{"formula": "RbLiSe", "sg": "P4/nmm", "case": "(100) surface, 16.0 Å film", "xc": "DFT-HSE06", "ionization potential [eV]": 4.54}
{"formula": "monoclinic Pb5SSe3Te", "sg": "Cm", "case": "(010) surface plane, 4.3 Å film", "xc": "DFT (LDA)", "ionization potential [eV]": 5.00}
{"formula": "orthorhombic NbYN2O", "sg": "Pmc2_1", "case": "(010) surface plane, 12.3 Å film", "xc": "r²SCAN+D3(BJ)", "ionization potential [eV]": 5.37}
{"formula": "orthorhombic MgCa2O3", "sg": "Immm", "case": "(010) surface plane, 11.6 Å film", "xc": "r²SCAN+D3(BJ)", "ionization potential [eV]": 4.44}
{"formula": "InBN2", "sg": "I-42d", "case": "(110) surface, 6.3 Å film", "xc": "DFT-r2SCAN", "ionization potential [eV]": 4.95}
{"formula": "monoclinic ordered CdS0.4Se0.6", "sg": "C2", "case": "(100) surface plane, 18.9 Å film", "xc": "DFT-HSE06", "ionization potential [eV]": 6.34}
{"formula": "orthorhombic SnIn2O5", "sg": "Cmcm", "case": "(001) surface plane, 5.2 Å film", "xc": "DFT-HSE06", "ionization potential [eV]": 6.37}
{"formula": "rhombohedral Zn2Hg2CdS5", "sg": "R3m", "case": "(11-20) surface plane, 4.0 Å film", "xc": "DFT-PBEsol", "ionization potential [eV]": 5.81}
{"formula": "tetragonal zinc dibromide (ZnBr2)", "sg": "I-42d", "case": "(110) surface plane, 8.2 Å film", "xc": "SOGGA", "ionization potential [eV]": 6.97}
{"formula": "monoclinic BaH4O2Br2", "sg": "C2/c", "case": "(001) surface plane, 15.2 Å film", "xc": "DFT-HSE06", "ionization potential [eV]": 7.22}
{"formula": "rhombohedral TlRbI2", "sg": "R3m", "case": "(11-20) surface plane, 14.7 Å film", "xc": "vdW-DF-cx", "ionization potential [eV]": 5.23}
{"formula": "tetragonal TiRb2Cl4Br2", "sg": "I4/mmm", "case": "(100) surface plane, 14.3 Å film", "xc": "MS-PBEl", "ionization potential [eV]": 6.84}
{"formula": "rhombohedral AgNa4I5", "sg": "R-3m", "case": "(11-20) surface plane, 6.7 Å film", "xc": "DFT-r2SCAN", "ionization potential [eV]": 5.14}
{"formula": "rhombohedral CBiO3", "sg": "R-3m", "case": "2D form, 2 layers", "xc": "HSE06+D3", "ionization potential [eV]": 5.80}
{"formula": "YSeO3F", "sg": "P21/c", "case": "(001) surface, 3.5 Å film", "xc": "DFT (LDA)", "ionization potential [eV]": 7.70}
{"formula": "tetragonal magnesium carbodiimide (MgCN2)", "sg": "I-42d", "case": "(110) surface plane, 6.3 Å film", "xc": "DFT-HSE06", "ionization potential [eV]": 7.31}